1. Sr3CaRh2Ag2N2 (Fmmm): DFT (PBEsol) formation energy per atom -0.52 eV per atom
2. CoPt7Ge4 (Pm): SOGGA (remark: doubtful: it includes the strain energy of another functional's geometry) formation energy per atom -0.32 eV per atom
3. MgHf4Zn (P4/mmm): hybrid DFT (HSE06) (remark: doubtful: it includes the strain energy of another functional's geometry) formation energy per atom -0.07 eV per atom
4. Ag2Cu4AsPS8 (Pm): MS-PBEl (remark: doubtful: it includes the strain energy of another functional's geometry) formation energy per atom -0.11 eV per atom
5. In3Ga3P2SbAs3 (P1): DFT (r2SCAN) formation energy per atom -0.35 eV per atom
6. Co7Ni2Cu (P3m1): DFT (r2SCAN) formation energy per atom 0.00 eV per atom
7. ReMo2WB8 (Pm): TM (remark: doubtful: it includes the strain energy of another functional's geometry) formation energy per atom -0.40 eV per atom
8. SrMgPt2Zn (I-4m2): r²SCAN+SOC (remark: doubtful: it includes the strain energy of another functional's geometry) formation energy per atom -0.77 eV per atom
9. SrPt2InSb (P2_1/m): DFT (PBEsol) formation energy per atom -0.76 eV per atom
10. Hf2PSe2 (R-3m): DFT (LDA) formation energy per atom -1.40 eV per atom
11. RhSb3S8 (R-3m), nanosheet, 1L: rev-vdW-DF2 formation energy per atom -0.26 eV per atom
12. Cs2Fe2IBr5 (Cm): DFT (r2SCAN) formation energy per atom -1.34 eV per atom
13. Mg4CuAu2Ge (C2/m): DFT (r2SCAN) formation energy per atom -0.35 eV per atom
14. LiMgLa2Rh2Si4 (C222): MS-PBEl formation energy per atom -0.68 eV per atom
15. PdAg3 (P6_3/mmc): r²SCAN-L (remark: doubtful: it includes the strain energy of another functional's geometry) formation energy per atom -0.06 eV per atom
16. In3Ga2P3Sb2 (Cm): DFT (PBEsol) formation energy per atom -0.16 eV per atom